Formula  Symmetry  Case  Functional  ²⁷Al nuclear quadrupole coupling constant (NQCC) [MHz]  Integrated spin magnetization in the atom's Voronoi volume [electrons]
alpha-Al2O3  R-3c  Ru on Al's site, charge 0, spin 1/2, about C3 symmetry, nucleus: Al with 6 O at 1.85 to 1.99 Å, 3.54 Å from the atom with the most spin, mean of 3 alike  DD-PBE0 on HSE06 geometries  -3.24  0.001
wurtzite AlN  -  V_N-Be_Al pair, charge +1, spin 1/2, about Cs symmetry, nucleus: Al with 4 N at 1.88 to 1.91 Å, 3.11 Å from the atom with the most spin  PBEsol on HSE06 geometries  -2.62  0.006